First-principles data

With HSE06, we obtain for MgVO$_{3}$ (Cmcm, no. 63) ([001] axis strained uniaxially by -1%) a largest single-site spin moment (m$_{max}$) of 0.783 μB, a total energy per atom referenced to zero strain of 0.944 meV/atom and a σ (uniaxial, tension positive) of -2.192 GPa.
Calculations on BaSrMgB$_{2}$S$_{6}$ (Cm, no. 8) with r2SCAN yield a cell volume per atom of 21.9 Å³ per atom.
With LDA, we obtain for Sn2PAs (R3m) a cell volume per atom of 30.0 Å³ per atom.
With HSE06, we obtain for lithium hexafluorophosphate (LiPF$_{6}$) (Fm$\bar{3}$m, no. 225) a theoretical energy gap of 10.35 eV.